Simulation summary

formula, symmetry, case, method, "p-type power factor anisotropy at 900 K (AMSET, best-axis peak over worst-axis value at the same doping)", "dimensionless figure of merit at 900 K, optimized over hole concentration, for an assumed phonon thermal conductivity", deformation potential constant for holes [eV], high-frequency dielectric constant used as input to AMSET
MgHgSeS, P3m1, "temperature: 900, carriers: holes, doping: 19", r²SCAN, 2.4, 0.54, 1.2, 6.2